First-principles data

Sn₄SbAs₂ (I4̄2m), (101) slab, 15.7 Å film by r2SCAN → mean nearest-neighbour distance 2.725 Å, separation of the film's two opposite outermost atomic planes 14.87 Å, shortest interatomic distance 2.648 Å
Cu₂Ag₄ZnO₈ (I4/mmm) by SCAN → DOS near EF (about ±0.4 eV) 0.447 states/eV per atom